When trigonal ordered Mg₂Ge₀.₅Si₀.₅O₄ in P3m1 is calculated with r²SCAN, the hole effective mass (harmonic mean over directions) is 3.886 m0.

We ran r2SCAN+D4 on Rb4AuI2Cl in P2/m (remark: doubtful) and found that its hole effective mass (harmonic mean over directions) is 2.140 m0.

When orthorhombic Hf1 In2 O5 in Cmcm is calculated with r²SCAN, the hole effective mass (harmonic mean over directions) is 1.502 m0.

We ran GFN1-xTB (tight binding) on tetragonal C3 Ge5 in I4̄2m and found that its hole effective mass (harmonic mean over directions) is 0.262 m0, its polycrystalline shear modulus in the Voigt-Reuss-Hill approximation is 72.75 GPa, its isotropic Young's modulus in the Voigt–Reuss–Hill (VRH) scheme is 182.2 GPa, its c11 is 197.6 GPa and its c12 is 84.37 GPa.